Simulation summary

compound & space group & case & theory & remark & Eb of one added H atom [eV] & V(host + one H atom) − V(host) [Å³] & total magnetic moment of the cell with one extra H atom relative to the pristine cell [μ_B] \\
\hline
IrRhSi2Y & P4/nmm & H interstitial & r²SCAN & - & -0.56 & 1.8 & 0.00 \\
β-Al3Dy & - & H interstitial & r²SCAN & 4f moments left out & -0.41 & 3.5 & 0.00 \\
B20 PtAl & P213 & interstitial H & r²SCAN & - & -1.21 & 4.2 & 0.00 \\
Al8Au4Sm & I4/mmm & H interstitial & r²SCAN & 4f moments left out & -0.27 & 11.1 & 0.00 \\